a-HfO₂ between two TiN(001) contacts (5.2 extra O/nm²), Hf atom (bonded to 7 O at 2.07 to 2.36 Å; 2.9 Å from the defect's centre; 2.7 Å into the amorphous HfO2 from the electrode's outer plane) at O on N's site (in the electrode's outer plane) in a stack; LAK ΔSCF on r2SCAN geometries (remark: atoms' shifts narrowly missed their lab check; one small model of the interface; the stack has a lower, rebuilt form; the oxide's binding energies are probably too high); difference of the Hf 4f binding energy from that of gaseous HfF4 (the solid's counted from the Fermi level, and the gas's from the vacuum level): -8.33 eV
Pt/a-HfO₂/Pt junction with (111)-oriented electrodes, Hf atom (bonded to 5 O at 2.02 to 2.19 Å and 2 Pt at 2.63 to 3.39 Å; 2.3 Å into the amorphous HfO2 from the electrode's outer plane) in a stack; r2SCAN ΔSCF (remark: atoms' shifts narrowly missed their lab check; one small model of the interface; the stack has a lower, rebuilt form; the oxide's binding energies are probably too high); difference of the Hf 4f binding energy from that of gaseous HfF4 (the solid's counted from the Fermi level, and the gas's from the vacuum level): -9.83 eV
Ru/a-HfO₂/Ru junction with (0001)-oriented electrodes, mean line of the regular Hf atoms 3 to 5.5 Å from the metal in the amorphous HfO2 in a stack; r2SCAN ΔSCF (remark: one small model of the interface; the stack has a lower, rebuilt form; the oxide's binding energies are probably too high); difference of the Hf 4f binding energy from that of gaseous HfF4 (the solid's counted from the Fermi level, and the gas's from the vacuum level): -8.84 eV
TiN(111)/orthorhombic Hf₀.₅Zr₀.₅O₂/TiN(111) stack with 5.6 additional O atoms per nm², Hf atom (bonded to 5 O at 2.05 to 2.15 Å and 1 F at 2.17 Å; bonded to the added F; 3.0 Å into the orthorhombic Hf0.5Zr0.5O2 from the electrode's outer plane that the polarization points towards) at F on O's site (2.0 Å into the orthorhombic Hf0.5Zr0.5O2 from the electrode's outer plane that the polarization points towards) in a stack; PBEsol ΔSCF on r2SCAN geometries (remark: atoms' shifts narrowly missed their lab check; one small model of the interface; the oxide has a head-to-head domain wall; a final state screened by an electron from the metal, up to 1 eV under the poorly screened one; the oxide's binding energies are probably too high); difference of the Hf 4f binding energy from that of gaseous HfF4 (the solid's counted from the Fermi level, and the gas's from the vacuum level): -8.70 eV
HfO₂ layer on the (001) surface of germanium, mean line of the regular Hf atoms inside the amorphous HfO2 in a stack; PBEsol ΔSCF on HSE06 geometries (remark: one small model of the interface); difference of the Hf 4f binding energy from that of gaseous HfF4 (the solid's counted from the valence band maximum of Ge, and the gas's from the vacuum level): -9.17 eV
a-HfO₂-coated MoS₂ monolayer, mean line of the regular Hf atoms inside the amorphous HfO2 in a stack; HSE06 ΔSCF on HSE06+D3(BJ) geometries (remark: one small model of the interface); difference of the Hf 4f binding energy from that of gaseous HfF4 (the solid's counted from the valence band maximum of monolayer MoS2, and the gas's from the vacuum level): -10.77 eV